Calculated properties

| Formula | System | Method | Result |
|---|---|---|---|
| 4H-carborundum | native C interstitial (C_i), 4H polytype, charge -1, spin 1/2, about Cs symmetry, nucleus: C with 1 C at 1.43 Å and 2 Si at 1.78 Å, with the most spin | hybrid DFT (HSE06) | ¹³C Fermi contact term a 56.4 MHz; b(¹³C) (where A∥ = a + 2b) 58.0 MHz; Voronoi spin population of the atom 0.603 electrons; spin-up minus spin-down s occupation in the atom's PAW sphere 0.019 electrons; net p-electron spin within the atom's projector augmented-wave sphere 0.319 electrons |
| diamond (carbon) | substitutional Ti dopant (Ti_C), charge -1, spin 1/2, about D2d symmetry, nucleus: C with 4 C at 1.54 Å, 4.36 Å from the atom with the most spin, mean of 8 alike | hybrid DFT (HSE06) | ¹³C Fermi contact term a 1.80 MHz; b(¹³C) (where A∥ = a + 2b) 0.27 MHz; Voronoi spin population of the atom 0.001 electrons |